DFT results

1. slab model of the orthorhombic Pbcn Hf0.5Zr0.5O2 (101) surface (free-standing, 8 cation layers), indexed with a = 4.9 Å, b = 5.7 Å, c = 5.2 Å, alternating Hf/Zr layers, no adsorbates: LDA on r2SCAN+rVV10 geometries (remark: not checked against measurements; it may have no barrier to the lower form; only metastable) absolute vacuum-level difference between the two surfaces 0.05 eV